Computed values

We ran RPBE//rev-vdW-DF2 on CH3 adsorbed on Rh(211) precovered with 1.7 hfac per nm² (1.78 nm² cell, hfac: hexafluoroacetylacetonate) (remark: the same calculation in rev-vdW-DF2 missed its lab check on clean surfaces; the layer has a lower arrangement that the search missed; the search may have missed a lower arrangement of the layer; the clean surface's cell may differ in width) and found that its weakening of adsorption relative to the clean surface (positive if weaker) is -0.04 eV.
When SiH₃SiHSiH₃/TaSi₂(10-12) (Si-terminated, Si precoverage 11.8 nm⁻²) (1.53 nm² of surface per periodic cell) is calculated with r2SCAN+rVV10//rev-vdW-DF2 (remark: the same calculation in rev-vdW-DF2 missed its lab check on clean surfaces; an adsorbate has partly split; an adsorbed state may be short-lived), the weakening of adsorption relative to the clean surface (positive if weaker) is 0.27 eV.
We ran optB88-vdW//rev-vdW-DF2 on MoH2Cp2 adsorbed on Mo(110) precovered with 11.4 O per nm² (1.75 nm² cell) (remark: the same calculation in rev-vdW-DF2 missed its lab check on clean surfaces; an adsorbate's ring lies on the surface, and has nearly left its metal; an adsorbed state may be short-lived; it may split as it lands; the layer has a lower arrangement that the search missed) and found that its weakening of adsorption relative to the clean surface (positive if weaker) is 2.20 eV.
When CH₃O* on Ru(10-15) bearing 2.4 pre-adsorbed N,N′-dimethylacetamidinate (Me-amd) ligands per nm² (1.69 nm² cell, Me-amd: N,N'-dimethylacetamidinate) is calculated with RPBE//rev-vdW-DF2 (remark: the same calculation in rev-vdW-DF2 missed its lab check on clean surfaces; the clean surface's cell may differ in width), the weakening of adsorption relative to the clean surface (positive if weaker) is 1.45 eV.